{"compound": "La2TeS2(01-13)", "space_group": "P-3m1, #164", "method": "r2SCAN+rVV10", "surface energy [J/m²]": 0.71}
{"compound": "Fe5Pt", "space_group": "Cmmm", "system": "(111) surface", "method": "DFT (r2SCAN)", "surface energy [J/m²]": 2.40}
{"compound": "CaPdZn(101)", "space_group": "Pnma, #62", "method": "DFT (r2SCAN)", "surface energy [J/m²]": 0.82}
{"compound": "CsCl-type LaAg(110)", "method": "DFT (r2SCAN)", "surface energy [J/m²]": 0.81}
{"compound": "LaMoO4(22-1)", "space_group": "P21/c, #14", "method": "r2SCAN+rVV10", "remark": "perhaps lowered by a distortion", "surface energy [J/m²]": 0.91}
{"compound": "CaMg2As2(0001)", "space_group": "P-3m1, #164", "method": "DFT (r2SCAN)", "surface energy [J/m²]": 0.71}
{"compound": "Li3Sc5O8(100)", "space_group": "P-4m2, #115", "method": "DFT (r2SCAN)", "surface energy [J/m²]": 1.08}
{"compound": "SrPtSi(0001)", "space_group": "P-6m2, #187", "method": "DFT (r2SCAN)", "surface energy [J/m²]": 1.10}
{"compound": "SrLaMgTaO6(11-2)", "space_group": "P21, #4", "method": "DFT (r2SCAN)", "surface energy [J/m²]": 1.48}
{"compound": "Sc3MgRu4", "space_group": "Im-3m", "system": "(211) surface", "method": "DFT (r2SCAN)", "surface energy [J/m²]": 1.81}
{"compound": "Ca3Al2Sb4(110)", "space_group": "Pnnm, #58", "method": "DFT (r2SCAN)", "surface energy [J/m²]": 0.57}
{"compound": "Zr5Al3(301)", "space_group": "I4/mcm, #140", "method": "DFT (r2SCAN)", "surface energy [J/m²]": 1.89}